Simulation summary

formula; symmetry; system; theory; remark; result
AlBN2; P3m1; uniaxially strained by +1.2% along [0001]; DFT-PBEsol; without LO-TO splitting; top zone-centre optical mode 996 cm-1
C4ScTi3; Cmmm; under biaxial strain of -3% in the (010) plane; TPSS; -; DOS within ~0.2 eV of E_F 0.246 states/eV per atom